| Crystal | Space group | System | Functional | Remark | Mean electron mass [m_e] | observed |
|---|---|---|---|---|---|---|
| Zn2Si2As3Sb | C2 | - | HSE06 | - | 0.16 | - |
| ZnIn4P4Se | R3m | +2.4% biaxial strain in the (0001) plane | r²SCAN | - | 0.07 | - |
| Cd₂PbSe₂Te | P3m1 | - | PBEsol | - | 0.17 | - |
| CO₂ | Pbcn | under an applied pressure of 4 GPa | HSE06+D3 | - | 0.74 | - |
| ScZrTaO₆ | P3̄1c | constrained to the ScTiTaO₆ lattice | PBEsol | - | 1.13 | - |
| Y₃Sc₂In₂N₇ | I4/mmm | - | r²SCAN | - | 0.27 | - |
| BeCuGaTe₃ | Cc | - | TPSS | - | 0.26 | - |
| Hg₂Zn₅S₅Se₂ | R3m | biaxially strained by +0.8% in the (0001) plane | r²SCAN | - | 0.13 | - |
| C₃₀H₂₀ | P1̄ | under an applied pressure of 2 GPa | AK13 | doubtful | 5.02 | - |
| GaAl₄B₃N₈ | P3m1 | - | r²SCAN | - | 0.88 | - |
| InSe | C2/m | - | optPBE-vdW | doubtful | 0.21 | InSe (phase not stated): electron mass 0.143 m_e |
| Mo₄Te₇Se | Cm | (100) biaxial strain, ε∥ = -3.6%, ε⊥ = 0 | r²SCAN | doubtful | 0.42 | - |
| TeO₂ | C2/c | +1.5% shear, axes [100] and [010] | mBEEF | - | 0.50 | - |
| Ba2InO3F | P4/nmm | - | r²SCAN | - | 0.38 | - |
| SnGeSTe | Pm | +3% uniaxial strain along [010] | r2SCAN+rVV10 | - | 0.24 | - |
| AgGaS₂ | R3m | constrained to the AgAlS₂ lattice | PBEsol | - | 0.29 | - |